According to r2SCAN, Mg3CoPd12 in P4/mmm has a Co–Pd nearest-neighbor distance of 2.71 angstrom, a nearest-neighbour spacing d(Pd–Pd) of 2.71 angstrom and a Mg–Pd nearest-neighbor distance of 2.76 angstrom.